First-principles data

Zr₂MoSnTe₈ (P2/m, monoclinic) by GGA-PBE => total magnetic moment per atom 0.09 μB/atom